First-principles data

We ran transition-state theory on r2SCAN+rVV10 on a single Cu adatom on Al(111) with Cu in a quarter of its top layer (remark: not checked against measurements; the adatom is partly embedded, or the surface buckles under it; the added element's arrangement is assumed; the prefactor is assumed, and may be tenfold off) and found that its atomic exchange rate per path, adatom with surface atom, at 25 °C is 1.4e+07 s⁻¹, its atomic exchange rate per path, adatom with surface atom, at 100 °C is 1.8e+08 s⁻¹, its atomic exchange rate per path, adatom with surface atom, at 250 °C is 3.3e+09 s⁻¹ and its atomic exchange rate per path, adatom with surface atom, at 400 °C is 1.6e+10 s⁻¹. When the reaction Co(tmeda)Cl2* → CoCl2* + tmeda* on Si-terminated CoSi2(111) precovered with 2.7 N(CH3)2 per nm² (1.49 nm² cell, tmeda: tetramethylethylenediamine) is calculated with harmonic transition-state theory on optB88-vdW//rev-vdW-DF2 (remark: the same calculation in rev-vdW-DF2 missed its lab check on clean surfaces' barriers; a bond is so stretched that an adsorbate may be little more than its pieces; includes a transfer of charge that depends on the cell, and is probably overstated; DFT didn't follow the whole path; may be too fast, as any rise to the separated fragments isn't counted; further bonds break past the saddle), the log10 of the forward rate constant in s⁻¹ at 200 °C is 7.4, the log10 of the forward rate constant in s⁻¹ at 300 °C is 8.7 and the log10 of the forward rate constant in s⁻¹ at 400 °C is 9.7. When the reaction RhCl(CO)2* → RhCl(CO)* + CO* on Si-terminated MnP-type RhSi(011) (axes b < a < c) precovered with 3.8 N(CH3)2 per nm² (surface cell area 1.58 nm²) is calculated with harmonic transition-state theory on rev-vdW-DF2 (remark: this method missed its lab check on clean surfaces' barriers; may be too fast, as any rise to the separated fragments isn't counted), the log10 of the forward rate constant in s⁻¹ at 200 °C is 3.0, the log10 of the forward rate constant in s⁻¹ at 300 °C is 4.8, the log10 of the forward rate constant in s⁻¹ at 400 °C is 6.0 and the common logarithm of the reaction probability per surface collision from the gas phase at 300 °C, layer blocking not included is 0.0. We ran DFT-PBEsol on the band of the rock of CH3 bonded to N (the 2nd highest in wavenumber of 3 such; one mode per cell) at the reacting site after the step SiMe3* → SiMe2* + Me* (earlier: SiMe3(NMe2) dissociates at its bond to NMe2) on clean (111) surface of iridium (cell area 1.0 nm²) (remark: not checked against measurements; the product may have lower forms) and found that its IR intensity per cell from the dynamic dipole normal to the surface is 0.0 km/mol. We ran DFT-HSE06 on Ta substituting for Zn in cubic MgZn$_{7}$Se$_{8}$ in F$\bar{4}$3m, no. 216 (ordered alloy, Wyckoff position 4b, coordinated by 4 Se at an average distance of 2.47 Å) and found that its nearest-neighbor Ta-Se distance (charge state +3) is 2.41 angstrom, its displacement of Ta from the lattice site in charge state +3 is 0.04 angstrom, its nearest-neighbor Ta-Se distance (charge state +2) is 2.48 angstrom, its displacement of Ta from the lattice site in charge state +2 is 0.03 angstrom, its nearest-neighbor Ta-Se distance (charge state +1) is 2.53 angstrom and its displacement of Ta from the lattice site in charge state +1 is 0.02 angstrom. We ran rev-vdW-DF2 on the reaction TiI4* → TiI3* + I* on Al-terminated Al3Ti(110) precovered with 17.1 H per nm² (1.4 nm² cell) (remark: this method missed its lab check on clean surfaces' barriers; the surface itself rearranges; the layer rearranges into a higher form than its reference, and a lower one may exist; an adsorbed state may be short-lived; it may split as it lands; the search may have missed a lower arrangement of the layer) and found that its forward activation barrier from the adsorbed reactant is 0.16 eV. When a C atom (bonded to N and 3 C; C-N 1.44 Å, C-C 1.53 to 1.54 Å) of intact adsorbed Mo(NtBu)2(NMe2)2 on amorphous Al2O3 with 7.2 OH per nm² (coverage 0.45 per nm²) is calculated with r2SCAN ΔSCF on r2SCAN+rVV10 geometries (remark: not checked against measurements; one small patch, and a learned potential made the glass; the surface is metastable, as it has a lower form; at best metastable, as a reacted form is lower; a bond of the surface opens), the core-level C 1s binding-energy shift (relative to C bonded to N and 3 C in gaseous Mo(NtBu)2(NMe2)2) is 0.76 eV, the initial-state part of the C 1s shift (relative to C bonded to N and 3 C in gaseous Mo(NtBu)2(NMe2)2) is 1.26 eV and the final-state (screening) part of the C 1s shift (relative to C bonded to N and 3 C in gaseous Mo(NtBu)2(NMe2)2) is -0.50 eV. When the protolytic elimination of HCl from ScCl$_{3}$ + CH$_{3}$CH$_{2}$OH to form Sc(CH$_{3}$CH$_{2}$O)Cl$_{2}$ in the gas phase is calculated with collision-limit rate theory on ωB97M-V//ωB97X-D3(BJ) (remark: this method missed its lab check on rates; no saddle was found, and the real rate may be far lower; the pair may be trapped as a complex), the log₁₀ of the upper-bound fraction of reactive collisions at 100 °C (infinite-pressure limit) is -1.1, the log₁₀ of the upper-bound fraction of reactive collisions at 200 °C (infinite-pressure limit) is -0.9, the log₁₀ of the upper-bound fraction of reactive collisions at 300 °C (infinite-pressure limit) is -0.8 and the log₁₀ of the upper-bound fraction of reactive collisions at 400 °C (infinite-pressure limit) is -0.7. When the reaction Rh(Me-amd)(CO)2* → Rh(CH3NC(CH3)NCH2)(CO)2* + H* on Rh(111) precovered with 5.1 C2H5 per nm² (1.57 nm² cell, Me-amd: N,N'-dimethylacetamidinate) is calculated with optB88-vdW//rev-vdW-DF2 (remark: the same calculation in rev-vdW-DF2 missed its lab check on clean surfaces' barriers), the ΔE$_{a}$,app (covered − clean), with gas-phase reference states is 2.44 eV. When Pt diffusion via vacancies in orthorhombic TiSi$_{2}$ in Cmcm, no. 63 (substituting for Si, with an Si vacancy partner, cell setting a < c < b) is calculated with RPBE on r2SCAN geometries (remark: not checked against measurements), the E$_{b}$(solute–vacancy), with E$_{b}$ > 0 for attraction is -0.18 eV. When a polar orthorhombic Hf$_{0.5}$Zr$_{0.5}$O$_{2}$(111) thin film (space group Pca2_1) with iridium (111) top and bottom electrodes shorted together (6 cation planes thick, ordered alloy, fcc Ir strained to fit the film, abrupt single-domain model, polarization counted from cubic fluorite, with 1 O added for each outermost cation at its top interface, polarized away from the top interface) is calculated with TASK on r2SCAN+rVV10 geometries (remark: not checked against measurements), the electric field in the film perpendicular to the interfaces (positive in the polarisation direction) is -7.6 MV/cm. We ran DD-r2SCAN on Be substituting for Al in wurtzite AlN in P6$_{3}$mc, no. 186 (μ$_{tot}$(q = 0) = 1 μB, μ$_{tot}$(q = -1) = 0 μB) and found that its configuration-coordinate difference ΔQ between the q = 0 and q = -1 equilibrium geometries is 2.14 amu^½ Å and its largest atom displacement on changing charge state, 0/-1 is 0.47 angstrom. We ran DFT-r2SCAN on Ta-site Be in amorphous Ta$_{50}$N$_{32}$O$_{18}$ (averaged over sites) (remark: not checked against measurements; a learned potential made the glass; only 1 site gave a value; sites were chosen for an easy hop of the host's atom) and found that its solute–vacancy binding energy for an adjacent Ta vacancy (positive = attraction) is 0.62 eV and its vacancy-mechanism activation energy referenced to Ta self-diffusion, ΔE$_{m}$ − E$_{b}$ with E$_{b}$ positive for attraction is -1.80 eV. When the bimolecular gas-phase exchange IrCl(CO)$_{3}$ + SiH$_{2}$Cl$_{2}$ → IrH(CO)$_{3}$ + SiHCl$_{3}$ is calculated with ωB97M-V//ωB97X-D3(BJ) (remark: not checked against measurements), the TS enthalpy at 298 K relative to separated reactants (singlet pathway, step 1 of 2) is 15.1 kJ/mol. When V_O defect in the interface region of a-HfO$_{2}$ on a-SiO$_{2}$, interface model 2 (1.2 Å into the amorphous SiO2 from interface 1, total charge 0, reaction: Si-Si + H2O → Si-OH + H-Si) is calculated with DFT-r2SCAN (remark: one path at one site in one model; only H's modes are counted; not checked against measurements), the ΔZPE of the forward barrier for H is -0.147 eV, the ZPE(TS) − ZPE(initial state), D isotope is -0.104 eV, the ZPE correction to the reverse activation energy (H) is -0.084 eV, the ΔZPE‡_rev (D) is -0.060 eV, the ZPE correction to the reaction energy (H) is -0.062 eV and the ZPE correction to ΔE$_{rxn}$ with D in place of H is -0.044 eV. When a Zn atom (bonded to 5 O; to 6 O without the defect; 2.36 Å from the defect) at an O vacancy holding one H (charge +1; as H on metal; the missing O was bonded to 4 Zn; nearest metals Zn at 1.8 Å, Zn at 1.8 Å, Zn at 2.0 Å, Zn at 2.4 Å and Zn at 3.1 Å) in In-Zn-O in the amorphous phase (In:Zn at. ratio 1:2) is calculated with DFT-r2SCAN (remark: such values missed their lab check; a learned potential made the glass), the nuclear quadrupole coupling constant C_Q of ⁶⁷Zn is -23.7 MHz and the electric-field-gradient (EFG) asymmetry η is 0.69.